DFT results

| crystal | space group | functional | remark | energy difference ΔE with respect to the P3m1 arrangement having 13% dissimilar-atom pairs [meV/atom] |
|---|---|---|---|---|
| WSSe | R3m | GFN1-xTB (tight binding) | doubtful: it relaxed to a cell whose proportions differ from the given one's by over 8% | -2.422 |